DFT results

r2SCAN+rVV10 with HSE06 band edges predicts that the rhombohedral Bi2Se3(0001)/hexagonal CdSe(10-10) interface has a VBO (Bi2Se3 − CdSe) of -0.167 eV and a CBO (Bi2Se3 − CdSe) of -1.40 eV.
r2SCAN+rVV10 with HSE06 band edges predicts that R-3c TeO3(01-12) on I-42d CuInSe2(101) has a VBO (TeO3 − CuInSe2) of -2.41 eV and a CBO (TeO3 − CuInSe2) of -0.00809 eV.
r2SCAN+rVV10 with HSE06 band edges predicts that the tetragonal Sr3Ti2O7(001)/c-BN(100) interface has a VBO (Sr3Ti2O7 − BN) of -2.33 eV and a CBO (Sr3Ti2O7 − BN) of -4.67 eV.
r2SCAN+rVV10 with HSE06 band edges predicts that the rhombohedral KErS2(0001)/cubic SrF2(111) interface (remark: 4f levels left out) has a VBO (KErS2 − SrF2) of 5.59 eV and a CBO (KErS2 − SrF2) of -0.278 eV.